Calculated properties

According to GGA-PBEsol, tetragonal MgZr3Pd12 (P4/mmm, No. 123) has a density of states within about 0.4 eV of the Fermi level of 0.410 states/eV per atom. According to HSE06, a neutral Cu-on-Sb antisite defect (Cu_Sb) in hexagonal EuCuSb (P63/mmc, No. 194) (periodic cell with 24 atoms) (remark: doubtful) has a density of states within about 0.4 eV of the Fermi level of 0.169 states/eV per atom. According to LDA, orthorhombic Ta3W13 (Amm2, No. 38) has a density of states within about 0.4 eV of the Fermi level of 0.418 states/eV per atom. At the HSE06 level, Cu substituting for Pd in TaPd2 (Immm) (1 in 18) (remark: doubtful: the cells may differ in a second way, such as a distortion that only some of them made, so their differences needn't come from the stated change) shows a density of states within about 0.4 eV of the Fermi level of 0.451 states/eV per atom. At the LDA level, a neutral Kr interstitial defect (Kr_i) in monoclinic Sr2Ga2Ge (C2/m, No. 12) (periodic cell with 30 atoms) shows a density of states within about 0.4 eV of the Fermi level of 0.436 states/eV per atom. According to MS1, monoclinic Ta2PdS6 (C2/m, No. 12) has a density of states within about 0.4 eV of the Fermi level of 0.092 states/eV per atom. According to OFR2, a neutral Nb vacancy (V_Nb) in rhombohedral Ta3Nb3Pt2 (R32, No. 155) (periodic cell with 32 atoms) has a density of states within about 0.4 eV of the Fermi level of 0.906 states/eV per atom. According to r²SCAN, Cd substituting for Hf in AlB2-type HfB2 (P6/mmm) (1 in 8) has a density of states within about 0.4 eV of the Fermi level of 0.120 states/eV per atom. According to GGA-PBEsol, monoclinic BaCoGa2 (P21/m, No. 11) has a density of states within about 0.4 eV of the Fermi level of 0.754 states/eV per atom. According to HSE06, a Cd dopant on a Mg site (Cd_Mg) in tetragonal Mg2Sc2Ir4B (I4/mmm, No. 139) (1 of 8 replaced) has a density of states within about 0.4 eV of the Fermi level of 0.194 states/eV per atom. According to r²SCAN, a neutral In-on-Al antisite defect (In_Al) in triclinic In2AlBSb4 (P1, No. 1) (periodic cell with 32 atoms) has a density of states within about 0.4 eV of the Fermi level of 0.072 states/eV per atom. According to r²SCAN, Hf3B2Bi (P63/mmc) (remark: doubtful) has a density of states within about 0.4 eV of the Fermi level of 0.374 states/eV per atom.